With EAM (force field), we obtain for Au5Ag intermetallic (space group #189) (+1.5% shear, axes [0001] and [11-20]) an energy relative to the unstrained cell of 0.278 meV/atom and a shear stress of 0.350 GPa.
With GGA-PBEsol, we obtain for Na2YBiTe4 (space group P2/m) (+2% biaxial strain in the (100) plane) an energy relative to the unstrained cell of 3.689 meV/atom and a mean in-plane stress, positive in tension of 0.915 GPa.
Calculations on zinc-blende cadmium(II) telluride (-2% equibiaxial strain in (110)) with PET-OMAD-S+D3(BJ) (machine-learned potential) yield an energy relative to the unstrained cell of 5.358 meV/atom and a mean in-plane stress, positive in tension of -1.315 GPa.
Calculations on β-mercuric sulfide (+1% [001] uniaxial strain) with SCAN yield an energy relative to the unstrained cell of 0.112 meV/atom and a uniaxial stress, positive in tension of 0.212 GPa.
Calculations on ZrHfSe2Te2 (space group #8) (+1.5% equibiaxial strain in (100)) with r2SCAN+D3(BJ) yield an energy relative to the unstrained cell of 3.959 meV/atom and a mean in-plane stress, positive in tension of 1.576 GPa.
With GGA-PBEsol, we obtain for BaTiO3 (space group Amm2) (+3.38% shear strain between [100] and [001]) an energy relative to the unstrained cell of 4.475 meV/atom and a shear stress of 3.583 GPa.
With PET-OMAD-S (machine-learned potential), we obtain for In2SnPb (space group I-4m2) (+1% uniaxial strain along [010]) (remark: doubtful: it relaxed to a cell whose proportions differ from the given one's by over 8%) an energy relative to the unstrained cell of 0.165 meV/atom and a uniaxial stress, positive in tension of 0.187 GPa.
Calculations on tetragonal copper cadmium germanium selenide (under biaxial strain of -3.6% in the (001) plane, other dimensions fixed) with GGA-PBEsol yield an energy relative to the unstrained cell of 29.41 meV/atom and a mean in-plane stress, positive in tension of -6.282 GPa.
With r²SCAN, we obtain for InGa5Sb6 (indium gallium antimonide) (space group #156) (-1% equibiaxial strain in (10-10)) an energy relative to the unstrained cell of 2.145 meV/atom and a mean in-plane stress, positive in tension of -1.162 GPa.
Calculations on AgSnGaF6 (silver tin gallium fluoride) (space group #143) (under biaxial strain of +3% in the (0001) plane, other dimensions fixed) with PBEsol+D3(BJ) (remark: doubtful: this method may have relaxed the cell to another structure than the given one) yield an energy relative to the unstrained cell of 9.478 meV/atom and a mean in-plane stress, positive in tension of 3.283 GPa.
With AM05, we obtain for L12 Pd3Sn (space group Pm-3m) (+3.6% biaxial strain in the (001) plane, other dimensions held) an energy relative to the unstrained cell of 42.71 meV/atom and a mean in-plane stress, positive in tension of 11.22 GPa.
With PET-MAD-S 1.6 (machine-learned potential), we obtain for InYAgNaI6 (space group #146) (under biaxial strain of +2% in the (0001) plane, other dimensions fixed) an energy relative to the unstrained cell of 3.648 meV/atom and a mean in-plane stress, positive in tension of 0.700 GPa.
With MS-PBEl, we obtain for ZnTiF6 (zinc fluorotitanate) (space group #225) (-1.5% equibiaxial strain in (001)) an energy relative to the unstrained cell of 5.001 meV/atom and a mean in-plane stress, positive in tension of -3.497 GPa.
With WC, we obtain for Sr2SiF8 (space group #12) (+3% [001] uniaxial strain) an energy relative to the unstrained cell of 3.562 meV/atom and a uniaxial stress, positive in tension of 2.995 GPa.
With r²SCAN, we obtain for Be2PN3 (space group #36) (+1.5% strain along [001], no Poisson relaxation) an energy relative to the unstrained cell of 3.134 meV/atom and a uniaxial stress, positive in tension of 8.456 GPa.
Calculations on ZrGeO4 (zirconium orthogermanate) (space group #65) (+3% equibiaxial strain in (001)) with GGA-PBEsol yield an energy relative to the unstrained cell of 21.32 meV/atom and a mean in-plane stress, positive in tension of 9.707 GPa.
Calculations on Cd3ZnS3Te (space group P3m1) (+3% biaxial strain in the (0001) plane, other dimensions held) with BEEF-vdW yield an energy relative to the unstrained cell of 12.67 meV/atom and a mean in-plane stress, positive in tension of 2.569 GPa.
Calculations on clausthalite (lead(II) selenide) (-3.6% [111] uniaxial strain) with r²SCAN yield an energy relative to the unstrained cell of 5.707 meV/atom and a uniaxial stress, positive in tension of -1.657 GPa.
Calculations on AgBiF4 (silver bismuth fluoride) (space group #141) (+0.8% equibiaxial strain in (001)) with PBEsol+D3 yield an energy relative to the unstrained cell of 0.723 meV/atom and a mean in-plane stress, positive in tension of 0.984 GPa.
Calculations on Ba2SrPbSe4 (barium strontium lead selenide) (space group #10) (under biaxial strain of +2.25% in the (001) plane, other dimensions fixed) with r²SCAN yield an energy relative to the unstrained cell of 9.726 meV/atom and a mean in-plane stress, positive in tension of 1.982 GPa.
Calculations on chalcopyrite MgSiP2 (space group I-42d) (+2% uniaxial strain along [110], other dimensions held) with SevenNet-0 (machine-learned potential) yield an energy relative to the unstrained cell of 2.912 meV/atom and a uniaxial stress, positive in tension of 2.169 GPa.
With rVV10, we obtain for rhombohedral bismuth triselenide (space group #166) (+1.2% [11-20] uniaxial strain) an energy relative to the unstrained cell of 0.758 meV/atom and a uniaxial stress, positive in tension of 0.675 GPa.
With PET-OMAD-S (machine-learned potential), we obtain for HgCu2SiSeTe3 (space group #8) (-3.6% [100] uniaxial strain) an energy relative to the unstrained cell of 5.412 meV/atom and a uniaxial stress, positive in tension of -1.890 GPa.
With PET-OMat-S (machine-learned potential), we obtain for CsRbCaCl4 (cesium rubidium calcium chloride) (space group #107) (+2.4% equibiaxial strain in (001)) an energy relative to the unstrained cell of 4.581 meV/atom and a mean in-plane stress, positive in tension of 0.814 GPa.
Calculations on Sn2Ge4SiC (space group #42) (+1.6% [001] uniaxial strain) with SevenNet-0 (machine-learned potential) (remark: doubtful: it relaxed to a cell whose proportions differ from the given one's by over 8%) yield an energy relative to the unstrained cell of 0.726 meV/atom and a uniaxial stress, positive in tension of 0.634 GPa.
Calculations on In2Al2PAsSb2 (space group #8) (-1.5% [100] uniaxial strain) with GGA-PBEsol yield an energy relative to the unstrained cell of 1.767 meV/atom and a uniaxial stress, positive in tension of -1.358 GPa.
Calculations on orthorhombic palladium monosilicide (-3.6% equibiaxial strain in (100)) with PET-OMat-S (machine-learned potential) yield an energy relative to the unstrained cell of 25.07 meV/atom and a mean in-plane stress, positive in tension of -7.640 GPa.
With r2SCAN+D3(BJ), we obtain for ZrS2 (zirconium(IV) sulfide) (space group #166) (under biaxial strain of +2% in the (0001) plane, other dimensions fixed) an energy relative to the unstrained cell of 9.143 meV/atom and a mean in-plane stress, positive in tension of 3.155 GPa.
Calculations on Al3GaPAs3 (space group #8) (-0.5% equibiaxial strain in (010)) with PET-OMAD-S (machine-learned potential) yield an energy relative to the unstrained cell of 0.506 meV/atom and a mean in-plane stress, positive in tension of -0.720 GPa.
With r²SCAN, we obtain for Al2In2CaBaTe8 (space group #89) (-3% equibiaxial strain in (001)) an energy relative to the unstrained cell of 11.07 meV/atom and a mean in-plane stress, positive in tension of -1.747 GPa.
With GGA-PBEsol, we obtain for Sc2S3 (space group C2/m) (-0.75% uniaxial strain along [010]) an energy relative to the unstrained cell of 0.413 meV/atom and a uniaxial stress, positive in tension of -0.860 GPa.
Calculations on Rb2Cu2HfS4 (space group C222) (-1.5% uniaxial strain along [001]) with r2SCAN-L yield an energy relative to the unstrained cell of 1.342 meV/atom and a uniaxial stress, positive in tension of -1.063 GPa.